| compound | space group | theory | temperature coefficient of the bandgap dE_g/dT around 300 K, excluding thermal expansion [meV/K] | clamped-ion dielectric permittivity within GGA-PBEsol | ε_static at the PBEsol level | average polar phonon energy (PBEsol) [meV] |
|---|---|---|---|---|---|---|
| LiScSe₂ | P3m1, #156 | GGA-PBEsol | -0.039 | 7.6 | 17.2 | 37 |